substitutional Si replacing Hf at the monoclinic HfO2 (101) twin boundary, charge 0, one solute atom per 0.82 nm²; r2SCAN meta-GGA (remark: not checked against measurements); min E_seg vs. substitutional solute in bulk HfO2 (E_seg < 0: segregation favored): -1.15 eV